cubic Tl₃TaS₄ (I-43m, no. 217), gap: HSE06, wavelength: 589, thickness: 500 | r2SCAN+rVV10 with independent particles and HSE06's gap, at 589 nm | optical constant n at 589 nm 2.81 | 589 nm birefringence 0.000
orthorhombic Cs₂AgP (Cmcm, no. 63), gap: HSE06, wavelength: 589, thickness: 500 | PBE with independent particles and HSE06's gap, at 589 nm | optical constant n at 589 nm 3.20 | 589 nm birefringence 0.725